DFT results

Formula  Space group  System  Method  Remark  Result
Hf  P6$_3$/mmc, No. 194  Sc dissolved  RPBE on r²SCAN geometries  the same calculation in r2SCAN missed its lab check on differences between solutes  equilibrium activation energy of diffusion by vacancies, from its most stable site 3.23 eV
3C-SiC  -  Au at the Si position, net spin 2 μB at charge +1 and 3 μB at charge 0  HISS  such barriers missed their lab check, and real ones can be far lower  classical capture barrier from the configuration-coordinate curves (hole capture at charge 0) 0.23 eV; Marcus capture barrier (hole capture at charge 0) 0.19 eV
reaction 3 MoO2Br2(g) + 2 Si2H6(g) → Mo(s) + 2 MoOBr3(g) + 4 SiO(g) + 6 H2(g)  -  -  rev-vdW-DF2  this method missed its lab check, putting depositions too far uphill  electronic reaction energy 5.53 eV; reaction free energy with each gas at 1 bar (200 °C) 0.84 eV; reaction free energy with each gas at 1 bar (300 °C) -0.06 eV; reaction free energy with each gas at 1 bar (400 °C) -0.97 eV
defect complex of an oxygen vacancy and an added hydrogen atom near the a-Hf$_{0.5}$Zr$_{0.5}$O$_2$/a-SiO$_2$ heterointerface  -  0.3 Å into the amorphous Hf0.5Zr0.5O2 from interface 1  r2SCAN  one site in one model; not checked against measurements  binding energy (positive if bound) relative to a free H atom (charge +1 before and after) 4.08 eV; binding energy (positive if bound) relative to a free H atom (charge 0 before and after) 2.05 eV
(101) surface of α-cristobalite SiO$_2$ with a single-silanol density of 4.9 nm⁻²  -  surface O atom (bonded to Si, and to V of the adsorbate; 0.3 Å below the adsorbate-free surface's top heavy atom) beside the adsorbed product of the step O-H* + VO(OiPr)3 → O-V(OH)(OiPr)3*, coverage 0.61 per nm²  r²SCAN on r²SCAN+rVV10 geometries  the product may have lower forms  Bader charge of O (ground state) -1.37 e; Bader charge of O (with the core hole, counting its charge) -0.83 e
CH$_3$N(CH$_3$)CH$_2$CH$_2$NCH$_2$ on the Co/Si-terminated (110) surface of CoSi$_2$  -  -  r²SCAN+rVV10//rev-vdW-DF2  the same calculation in rev-vdW-DF2 missed its lab check on binding energies  harmonic free energy of adsorption at 10 Pa (200 °C) -1.33 eV; harmonic free energy of adsorption at 10 Pa (300 °C) -1.00 eV; harmonic free energy of adsorption at 10 Pa (400 °C) -0.67 eV
a-InGaZnO (In:Ga:Zn = 4:1:1)  -  O atom (bonded to 4 In; 2.86 Å from the defect) at an O vacancy with one H 4.0 Å away (charge -1; as H on metal; the missing O was bonded to 4 In; the metals nearest to the vacant site are In at 1.7 Å, In at 1.9 Å, In at 2.0 Å, Zn at 3.7 Å and Ga at 3.8 Å)  r2SCAN  not checked against measurements; a learned potential made the glass; metals trap two of the electrons, and in HSE06 such forms are almost never as stable as charge +1; without the cell's charged background, about 0.2 eV higher per unit of positive charge; with the core hole its sign may differ  initial-state O 1s binding-energy shift (relative to its element's mean in the defect-free film) 0.07 eV; initial-state O 1s binding-energy shift (relative to the same atom without the defect) -0.11 eV
Mg3CdTe4  P-43m  Pd on Cd's site, an ordered alloy  r²SCAN+rVV10  -  Bader charge of the Pd atom (defect charge -1) -0.07 e; Bader charge of the Pd atom (defect charge -2) -0.30 e